We ran r²SCAN+rVV10 on lone copper adatom on suspended monolayer 1H-MoSe2 with one Mo and three of its coordinating Se atoms missing, cut from the upper surface (remark: this method missed its lab check) and found that its −ΔE_ads at the most stable site, relative to the free atom is 4.09 eV, its energy at the top of the pass-through barrier, relative to the atom far from the sheet is -4.00 eV, its adsorption energy at the most stable site relative to bulk Cu, negative if more stable than the bulk is 0.05 eV, its ΔETS for passing through the sheet (ref. bulk Cu) is 0.13 eV, its energy relative to an adatom on the pristine sheet at its deepest site is -2.47 eV and its energy of the penetration transition state referenced to the adatom on the pristine sheet is -2.38 eV.